Calculated properties

With LAK on r²SCAN geometries, we obtain for an O atom (bonded to 2 Ga and 1 Zn; 2.69 Å from the defect) at interstitial H (charge +1; as a hydroxyl; nearest metals Ga at 2.4 Å, Ga at 2.5 Å, Ga at 2.5 Å, Ga at 2.6 Å and Zn at 2.8 Å) in InGaZnO4 in a low-density amorphous state at 5.24 g/cm³ (remark: such values missed their lab check; a learned potential made the glass) a ¹⁷O C_Q of 5.03 MHz.